DFT results

A neutral Ti monovacancy (V_Ti) (site 2 of 3) in monoclinic Ti5ZrN6 [C2/m] (36-atom supercell, referenced to the pure elements) was studied in MACE-MPA-0 (machine-learned potential), where its energy of formation equals 3.8 eV.

A neutral N vacancy (next to 3 Hf and 3 Ti) in HfZrTiN3 [P3m1] (24-atom cell, from the pure elements) was studied in LDA (remark: doubtful: it includes the strain energy of another functional's geometry), where its energy of formation equals 3.7 eV.